DFT results

tetragonal Ba2Co2OSe2F2 (space group I4/mmm) by r2SCAN meta-GGA => DOS within ~0.2 eV of EF 0.213 states/eV per atom, spin polarization ratio near the Fermi energy -99.75 %, maximum site-projected spin moment 2.515 μ_B
orthorhombic ordered NaVBr2.5Cl0.5 (space group Amm2) by r2SCAN meta-GGA (remark: not the ground state; doubtful) => directional harmonic mean hole mass ⟨1/mh*⟩⁻¹ 2.707 mₑ
rhombohedral ordered In0.8Al0.2As0.6Sb0.4 (space group R3m), -0.75% (0001) biaxial strain by MACE-MPA-0 (machine-learned potential) => lowest optical phonon frequency at Γ (imaginary shown as negative) 26.67 cm^-1
SiGe2 (space group Cm) by r2SCAN meta-GGA => calculated electronic band gap 0.75 eV
orthorhombic ZnSiO3 (space group Amm2) by DFT (PBEsol) => Debye temperature (elastic) 494.1 K
Rb2SrOsO6 (space group Fm-3m) by r2SCAN+D3(BJ) (remark: without LO-TO splitting) => top zone-centre optical mode 856 cm^-1
orthorhombic ordered BeS0.2Te0.8 (space group Imm2) by r2SCAN meta-GGA => atomic volume 20.8 Å³ per atom
hexagonal SrPdCd4 (space group P-6m2), at the lattice parameters of SrPdAg4 by r2SCAN+SOC => DOS within ~0.2 eV of EF 0.496 states/eV per atom
InSb3SeTe5 (space group R3m), on the lattice of BiSb3SeTe5 by rVV10 (remark: doubtful: the gap is so narrow that the bands may be crossed or inverted) => calculated Eg^dir 0.163 eV
trigonal Ti3MoAl2 (space group P-3m1) by MS-PBEl => DOS within ~0.2 eV of EF 0.407 states/eV per atom
monoclinic Lu3Cu2AgO6 (space group C2/m) by r2SCAN+rVV10 (remark: doubtful) => directional harmonic mean hole mass ⟨1/mh*⟩⁻¹ 4.486 mₑ
trigonal LaPbSbO6 (space group P312) by GW (G₀W₀@HSE06) => calculated electronic band gap 4.34 eV